CaPdNiP₂ [#22] by r2SCAN+rVV10 => density of states within about 0.4 eV of the Fermi level 0.442 states/eV per atom
La₃YLu₂Se₃S₃ [#8] by LDA => density of states within about 0.4 eV of the Fermi level 0.478 states/eV per atom
Ca3MgCdAl [I4/mmm] by r2SCAN+SOC => density of states within about 0.4 eV of the Fermi level 0.587 states/eV per atom, energy of mixing from Ca3Mg2Al and Ca3Cd2Al in the P4/mmm structure 4.191 meV/atom
CaMg₃Rh₄N₄ [#121] by AM05 => density of states within about 0.4 eV of the Fermi level 0.390 states/eV per atom, energy of mixing from CaRhN and MgRhN in the P42/mmc structure -0.351 meV/atom
Ti2TaNbCu8 [C2/m] by r²SCAN => density of states within about 0.4 eV of the Fermi level 0.423 states/eV per atom
ScNiGe [Pnma] by GGA-PBEsol => density of states within about 0.4 eV of the Fermi level 0.514 states/eV per atom
SmAg2In [I4/mmm] by PBEsol+SOC => density of states within about 0.4 eV of the Fermi level 2.147 states/eV per atom, largest spin moment on one atom 5.387 μB, largest orbital moment on one atom, in size 2.089 μB
Ti₆AgAu [#200] by HISS => density of states within about 0.4 eV of the Fermi level 0.655 states/eV per atom, shear modulus (Hill average) 60.99 GPa, Young's modulus (Hill average) 160.9 GPa, highest zone-centre vibration of the computed cell 317.6 cm⁻¹, energy of mixing from Ti3Au and Ti3Ag in the Pm-3n structure 1.547 meV/atom, Poisson's ratio (Hill average) 0.319
Ta₄W₄TiRu [#2] by GGA-PBEsol => density of states within about 0.4 eV of the Fermi level 0.657 states/eV per atom, shear modulus (Hill average) 97.93 GPa, Young's modulus (Hill average) 260.1 GPa, highest zone-centre vibration of the computed cell 276.8 cm⁻¹, energy of mixing from Ta2W2Ru and Ta2W2Ti in the C2/m structure -80.29 meV/atom, Poisson's ratio (Hill average) 0.328
TiRh2 [P2/m] by HSE => density of states within about 0.4 eV of the Fermi level 0.464 states/eV per atom
ordered Mg₀.₇₅Cd₀.₂₅PtIn [#215] by HISS => density of states within about 0.4 eV of the Fermi level 0.361 states/eV per atom, energy of mixing from MgPtIn and CdPtIn in the F-43m structure -1.794 meV/atom
CuAuMg₆Zn₄ [#44] by SOGGA => density of states within about 0.4 eV of the Fermi level 0.253 states/eV per atom
Nb₅RuCN₅ [#156] by HSE => density of states within about 0.4 eV of the Fermi level 0.415 states/eV per atom
Mn2Co4Al3In3 [I4/mmm] by r2SCAN+rVV10 => density of states within about 0.4 eV of the Fermi level 0.609 states/eV per atom, spin polarisation near the Fermi level -31.54 %, largest spin moment on one atom 3.596 μB
YTa3Al8 [R3m] by SOGGA => density of states within about 0.4 eV of the Fermi level 0.477 states/eV per atom
LaPtGa₃ [#42] by optPBE-vdW => density of states within about 0.4 eV of the Fermi level 0.454 states/eV per atom
Sc₃SiC [#221] by mBEEF => density of states within about 0.4 eV of the Fermi level 0.434 states/eV per atom
Pt₅Cu [#38] by GGA-PBEsol => density of states within about 0.4 eV of the Fermi level 1.376 states/eV per atom, highest zone-centre vibration of the computed cell 199.3 cm⁻¹
ordered Sn₀.₇₅Ge₀.₂₅Te [#156] by vdW-DF3-opt2 => density of states within about 0.4 eV of the Fermi level 0.155 states/eV per atom, energy of mixing from GeTe and SnTe in the P3m1 structure 5.145 meV/atom
YScTe [#129] by HSE => density of states within about 0.4 eV of the Fermi level 0.678 states/eV per atom
MgLaY [I4mm], +3.38% shear strain between [110] and [001] by rVV10 => density of states within about 0.4 eV of the Fermi level 1.244 states/eV per atom
SrCu3S4 [Cmmm] by LDA+U => density of states within about 0.4 eV of the Fermi level 0.331 states/eV per atom
ZrZnIn [#194] by GGA-PBEsol => density of states within about 0.4 eV of the Fermi level 0.384 states/eV per atom, highest zone-centre vibration of the computed cell 228.5 cm⁻¹
BaSr3Ni4Si4 [I4mm] by LDA => density of states within about 0.4 eV of the Fermi level 0.690 states/eV per atom